First-principles data

compound, symmetry, functional, unscreened Drude plasma energy [eV], smallest principal value of unscreened ħω_p [eV], energy of the lowest plasmon mode [eV], solar absorptivity of the opaque material [%], daylight transmission at 10 nm thickness [%], hyperbolic bandwidth [eV]
La2IrSn2, C2/m, DFT (r2SCAN), 2.36, 1.97, 12.98, 51, 26, 0.00